Sc2IrPtIn4 in Amm2, #38, neutral vacancy on the In sublattice (V(In)) (12-fold site), 24-site supercell / r²SCAN / mean radial displacement of the defect's first coordination shell (positive outward) -0.062 Å / maximum host-atom displacement Δr_max 0.243 Å
HfSnS2Se2 in C2, #5, substitutional As on the S site (As(S)) (3-fold site), 1/8 substitution / r²SCAN / energy of substitution 1.9 eV
Ta2NbW3Mo6 in Immm, #71 / HSE / average DOS within approximately ±0.4 eV of the Fermi level 0.392 states/eV per atom
Ru2Co3, (100)-cut slab, ~11 Å thick ({211} of the parent cubic lattice), outermost Ru replaced by Ag / r²SCAN (remark: doubtful) / electron work function 4.6 eV